ThMgH6 [R-3m]
functional: r²SCAN+rVV10
density ρ: 5.73 g/cm³
E_hull (compound itself excluded from the hull): 35 meV atom⁻¹
E_coh: 3.19 eV per atom

H4K2ORb2 [Fmm2]
functional: rev-vdW-DF2
density ρ: 2.27 g/cm³
E_hull (compound itself excluded from the hull): 24 meV atom⁻¹